Computed values

When MgInAlP₂Se in #7 is calculated with derived from a search for surface states (r²SCAN+rVV10), the semi-local surface gap normalised to the bulk value, Eg,surf/Eg,bulk is 99 %.

We ran r2SCAN on RbKVSeO₅F in #14 and found that its magnetic moment per atom is 0.00 μB/atom.

When the copper indium niobium oxide CuIn₄Nb₅O₂₀ in #2 is calculated with r2SCAN (remark: the magnetic order is undecided), the maximum magnetic moment on an individual atom is 1.03 μB, the magnetization is 0.07 T and the energy of the lowest non-ferromagnetic order relative to the ferromagnetic state is 0.0 meV per magnetic atom.

We ran r2SCAN on Ga₅Rh₃GeO₁₄ in #146 and found that its computed Eg^dir is 2.24 eV.